Calculated properties

HSE06 hybrid DFT run on Ba2BiInSe5 (space group Pnma) finished: computed smallest direct band-gap energy E_g,dir = 2.41 eV, computed energy gap including spin-orbit interaction = 2.06 eV; vs experiment: Ba2BiInSe5 (Cmc21): optical gap 1.4 eV (powder, 298 K, diffuse reflectance)
r2SCAN+rVV10 run on Co(SCN)2 (space group C2/m) finished: ρ_calc = 2.77 g/cc, E_hull (compound itself excluded from the hull) = 360 meV/atom, cohesive energy = 5.03 eV per atom; vs experiment: density 1.955 g/cm³
DD-r2SCANH with spin-orbit coupling run on PbSiO4 (space group I41/amd) finished: computed band-gap energy = 2.64 eV
r2SCAN+rVV10 run on Cu2CdSn3S8 (space group P4332), (111) facet finished: surface energy = 0.61 J/m²
r2SCAN+rVV10 run on NaAlZr2N4 (space group Cmcm), (001) facet finished: ionization energy = 4.45 eV
r2SCAN+rVV10 run on AgCdZnTe3 (space group P-3m1), (10-12) facet finished: surface energy = 0.28 J/m²
r2SCAN meta-GGA run on Sc2W3N6 (space group Cm) finished: magnetic moment per atom = 0.00 Bohr magnetons per atom
r2SCAN meta-GGA run on WMnCo2 (space group Fm-3m) finished: ρ_calc = 11.69 g/cc, cohesive energy = 5.23 eV per atom, DOS at E_F = 0.266 per eV per atom
r2SCAN meta-GGA run on Rh5IrAs3 (space group I-4m2) finished: E_f = -0.45 eV per atom
the study of a defect (r2SCAN+rVV10, against HSE06's band edges) run on InAlSiTe4 (space group I222), H interstitial finished: defect formation energy at mid-gap under the most favorable growth conditions = 1.63 eV
r2SCAN meta-GGA run on LiCu5As2S8 (space group Pm), (320) facet (remark: may be polar) finished: surface energy = 0.35 J/m²
r2SCAN+rVV10 run on ScInS3 (space group P3m1) finished: bulk modulus = 40 GPa